Simulation summary

Compound & Space group & Theory & Average volume of vanadium atoms by Bader partitioning [Å^3] & Average volume of molybdenum atoms by Bader partitioning [Å^3] & Average volume of gold atoms by Bader partitioning [Å^3] \\
\hline
V14MoAu & P4/mmm & r2SCAN meta-GGA & 12.6 & 19.1 & 22.6 \\